Calculated properties

We ran r²SCAN on polar orthorhombic (Pca21) Hf0.5Zr0.5O2 with Ge on 6.25% of the cation sites ((111) film at 0% biaxial strain, one quasi-random Hf15Zr15Ge2O64 cell, uniform polarization reversal through the tetragonal structure) (remark: not checked against measurements) and found that its polarization switching barrier is 29.9 meV per formula unit, its energy of the polarization-reversed state with respect to the starting state, for a fixed dopant arrangement is 9.6 meV per formula unit and its switched charge density along c divided by two (Ps) is 41.9 μC/cm².
We ran rev-vdW-DF2 on Al(CH3CH(CH2)CH3)Cl bound to the mixed Al–Ni termination of NiAl(110) and found that its nearest surface Ni distance from adsorbate Al is 2.46 angstrom, its shortest aluminum-aluminum bond from adsorbate to surface is 2.85 angstrom, its nearest surface Al distance from adsorbate Cl is 2.55 angstrom, its intra-adsorbate Al–C bond length is 1.98 angstrom, its maximum C-C bond length within the adsorbate is 1.54 angstrom and its intra-adsorbate Al–Cl bond length is 2.27 angstrom.
When the reaction Si-H* + MoO2Cl2 → Si-MoO2Cl* + HCl (with one of its O inserted into a bond of the surface) on Si(100)-2×1:H, with a single H on every dimer atom (simulation cell cross-section 1.18 nm²) is calculated with rev-vdW-DF2//r2SCAN+rVV10 (remark: not checked against measurements; other bonds change too), the reaction energy to the adsorbed products, relative to the separated reactants is 0.45 eV.
When the reaction NH3(g) → NH2* + H* (dissociative adsorption) at the two atoms of one dimer (bare Ge and bare Ge) on otherwise H-passivated Si(001)-2×1 surface (periodic surface cell, 2.36 nm²) is calculated with transition-state theory on r2SCAN+rVV10 (remark: this method missed its lab check on barriers), the log10 of the rate in s⁻¹ per unoccupied site for gas-phase reactant at 1 Torr crossing the barrier at 400 °C is 2.5, the log10 of the rate in s⁻¹ per unoccupied site for gas-phase reactant at 1 Torr crossing the barrier at 600 °C is 2.5, the log10 of the rate in s⁻¹ per unoccupied site for gas-phase reactant at 1 Torr crossing the barrier at 800 °C is 2.5, the log10 of the rate in s⁻¹ per unoccupied site for gas-phase reactant at 1 Torr crossing the barrier at 1000 °C is 2.6, the log10 of the rate coefficient in s⁻¹ for crossing the barrier out of the adsorbed state at 400 °C is 4.4 and the log10 of the rate coefficient in s⁻¹ for crossing the barrier out of the adsorbed state at 600 °C is 6.2.
When N_2O≡Si dangling bond near the Si(001)/Si4O5N2 interface (1.9 Å into the amorphous Si4O5N2 from interface 1, total charge +1, reaction: Si-H + H on an anion → bare Si + H2) is calculated with HISS (remark: one path at one site in one model; the bonds that change differ from those named; not checked against measurements), the energy at the top of the reaction barrier, taking an isolated uncharged dangling bond plus free H2 plus a hole at the silicon valence-band top as zero is -0.15 eV and the product-state energy referenced to the neutral dangling bond alone, gaseous H2 and a hole at the valence band edge of Si is -1.35 eV.
We ran HSE on interstitial C in FeSi-type RuSi (P213) (remark: this charge state isn't settled) and found that its dNN(C–Ru) at q = +3 is 1.98 angstrom.
When an N atom (in C3H8N; bonded to 2 C, and to Si of the surface; accepting an H bond from O) of reacted Hf(NEtMe)4 (split into C6H16HfN2 (on O and Si) and 2 × C3H8N (on Si)) on dehydrated amorphous SiO2 with strained, exposed Si sites and 1.4 free OH/nm² (adsorption density 0.69 nm⁻²) is calculated with HSE06 ΔSCF on r2SCAN+rVV10 geometries (remark: not checked against measurements; one small patch, and a learned potential made the glass; the surface is metastable, as it has a lower form; other products may be lower), the N 1s BE shift with respect to N attached to 2 C and one Hf in gas-phase tetrakis(ethylmethylamino)hafnium is 1.34 eV.
When Ru(CH3C(O)CHC(CH2)O)(acac)(CO)2 adsorbed on Ru(0001) precovered with 15.7 Si per nm² (1.59 nm² cell, acac: acetylacetonate) is calculated with rev-vdW-DF2 (remark: an adsorbed state may be short-lived; the search may have missed a lower arrangement of the layer), the nearest surface Si distance from adsorbate Ru is 2.45 angstrom, the nearest surface Si distance from adsorbate C is 1.92 angstrom, the nearest surface Si distance from adsorbate O is 1.66 angstrom, the maximum C-C bond length within the adsorbate is 1.51 angstrom, the longest Ru-O bond length in the adsorbate is 2.27 angstrom and the longest C-O bond length in the adsorbate is 1.51 angstrom.
When an O atom (bonded to 1 In, 1 Ga and 2 Zn; 3.49 Å from the defect) at interstitial H (charge -1; as H on metal; nearest metals In at 1.7 Å, Zn at 2.5 Å, Ga at 2.7 Å, Ga at 2.7 Å and Ga at 3.6 Å) in amorphous InGaZnO4 cooled from the melt at 3 K/ps is calculated with r²SCAN (remark: not checked against measurements; a learned potential made the glass; usually not the lowest form at this charge; includes a lasting rearrangement of the glass; without the cell's charged background, about 0.2 eV higher per unit of positive charge; with the core hole its sign may differ), the ΔEB(O 1s, initial state) with respect to the pristine-film O average is 0.71 eV and the O 1s BE shift (initial state only, same atom, defective minus pristine) is -0.08 eV.
We ran rev-vdW-DF2 on r2SCAN+rVV10 geometries on W adatom on a free-standing graphene sheet with a C monovacancy edged by 3 N dopants, one on each rim site (remark: the same calculation in r2SCAN+rVV10 missed its lab check) and found that its energy of the transition state for crossing the sheet, with the free atom as zero is -3.45 eV and its energy change from an adatom on the pristine sheet to the transition state for crossing the sheet is -2.78 eV.
When an isolated Ir adatom at the B-type step (triangular microfacet) on Rh(111) is calculated with r2SCAN+rVV10 (remark: this method missed its lab check on barriers; the adatom is metastable, as it's lower once it enters or rearranges the surface; the slab's magnetism may be an artefact), the activation energy for adatom hopping on the upper terrace is 0.263 eV, the barrier to adatom hopping along the ascending step edge, on the lower terrace side is 0.830 eV, the descent saddle-point energy for the hop mechanism, relative to the upper-edge adsorption site is 0.578 eV, the excess energy of the hop-down transition state over the terrace-hop transition state is 0.396 eV, the step-descent barrier by exchange, from the upper step edge is 0.075 eV and the ΔEES for the exchange mechanism, ETS(descent) − ETS(terrace) is -0.107 eV.
When Y on Hf's site in monoclinic HfO2 (P21/c) (charge -1, no free-carrier scattering, 1e20 defects/cm³, averaged over directions) is calculated with PBEsol (partly with r2SCAN force constants) + T-matrix and Boltzmann transport (remark: the same calculation in r2SCAN missed its lab check on dopants that give free carriers; the host's anharmonic force constants fit less well than usual), the lattice thermal conductivity κL at 300 K in the mass-only approximation for defect scattering is 12.7 W/(m·K).